DFT results

Calculations on Zr3Si3N8 (R3) (-4.5% biaxial strain in the (0001) plane) with PBEsol yield an ε⊥ (normal to the (0001) plane) of 2.846 %.

Calculations on FeNiO2 (P3m1, no. 156) ((0001) in-plane biaxial strain of -1.2%) with PBE yield an ε⊥ (normal to the (0001) plane) of 1.004 %.

With PBEsol, we obtain for Nd2O3 (P-3m1) (+0.5% biaxial strain in the (0001) plane) an ε⊥ (normal to the (0001) plane) of -0.579 %.

Calculations on K2BiAsSnS6 (P3, no. 143) ((0001) in-plane biaxial strain of +1%) with r2SCAN yield an ε⊥ (normal to the (0001) plane) of -0.476 %.